First-principles data

HSE gives tetragonal CaTi$_2$In$_4$ in I4/mmm a formation energy of -0.3 eV atom⁻¹.
GGA-PBEsol predicts that tetragonal TiMnSb in P4/nmm has a formation energy of -0.4 eV atom⁻¹.
HSE predicts that monoclinic Sn$_2$SiTe$_2$SeS in Cm has a formation energy of -0.3 eV atom⁻¹.
MS0 gives Sn2Si5C6Ge in R3m (remark: doubtful: it includes the strain energy of another functional's geometry) a formation energy of 0.4 eV atom⁻¹.
LDA gives PtPd8As2 in C2/m (remark: doubtful: it includes the strain energy of another functional's geometry) a formation energy of -0.2 eV atom⁻¹.
GGA-PBEsol predicts that triclinic ordered BaSb$_{0.75}$As$_{0.25}$ in P1 has a formation energy of -1.0 eV atom⁻¹.
rVV10 predicts that monoclinic MnSn$_2$O$_2$Cl$_2$ in C2/m (remark: not the ground state) has a formation energy of -1.4 eV atom⁻¹.
vdW-DF gives Mg2ScZn in P4mm (remark: doubtful: it includes the strain energy of another functional's geometry) a formation energy of -0.1 eV atom⁻¹.
SevenNet-l3i5 (machine-learned potential) gives tetragonal MgTa$_4$Rh$_5$ in P4/mmm a formation energy of -0.5 eV atom⁻¹.
r²SCAN gives rhombohedral RbZn$_2$BO$_3$Cl$_2$ in R32 a formation energy of -2.0 eV atom⁻¹.
optB88-vdW predicts that orthorhombic Ca$_4$MgS$_5$ in Immm has a formation energy of -2.4 eV atom⁻¹.
revTPSS gives cubic ordered Ta$_{0.75}$Nb$_{0.25}$Ru$_3$ in Im$\bar{3}$m (remark: doubtful: it includes the strain energy of another functional's geometry) a formation energy of -0.2 eV atom⁻¹.
LDA predicts that CaCu3Si3GeO12 in R-3 (remark: doubtful: it includes the strain energy of another functional's geometry) has a formation energy of -2.3 eV atom⁻¹.
AM05 gives monoclinic Sn$_6$Te$_2$Se$_3$ in C2 (remark: doubtful: it includes the strain energy of another functional's geometry) a formation energy of -0.2 eV atom⁻¹.
LDA predicts that a two-dimensional crystal of monoclinic ordered WSe$_{0.5}$Te$_{1.5}$ in Pm (1 layer) (remark: doubtful: it includes the strain energy of another functional's geometry) has a formation energy of -0.2 eV atom⁻¹.
GGA-PBEsol predicts that rock-salt ScSe has a formation energy of -1.7 eV atom⁻¹.
GGA-PBEsol gives Zr6N5O in C2/m a formation energy of -2.1 eV atom⁻¹.
GGA-PBEsol gives ScIn3C2S2 in R-3m a formation energy of 0.0 eV atom⁻¹.
vdW-DF-cx predicts that MnFeCo3PtNi2 in P2/m (remark: doubtful: it includes the strain energy of another functional's geometry) has a formation energy of 0.0 eV atom⁻¹.
r²SCAN gives BaIrAlO6 in P312 a formation energy of -1.9 eV atom⁻¹.
HSE gives hexagonal Li$_2$Ba$_2$PSb in P$\bar{6}$m2 a formation energy of -1.0 eV atom⁻¹.
r²SCAN predicts that monoclinic BiBO$_3$ in P2$_1$/c has a formation energy of -2.0 eV atom⁻¹.
r2SCAN+rVV10+SOC gives orthorhombic VWMo$_2$Si$_8$ in Cmm2 a formation energy of -0.4 eV atom⁻¹.
LDA predicts that monoclinic Y$_2$Au$_2$SiGe in Cm (remark: doubtful: it includes the strain energy of another functional's geometry) has a formation energy of -0.9 eV atom⁻¹.